DFT results

Compound & Space group & Case & Functional & Result \\
\hline
Co$_5$O$_8$ & F-43m & Cu substituting for Co ($\mathrm{Cu_{Co}}$) (4-fold site), substituted fraction x = 1/10 & PBEsol & total spin magnetic moment of the cell 7.982 Bohr magnetons; largest local spin magnetic moment μ$_{spin}$ 2.525 Bohr magnetons \\
VNa$_3$O$_4$(100) & I-42m & d$_{slab}$ = 12.5 Å & PBEsol & calculated lowest direct bandgap 2.513 eV \\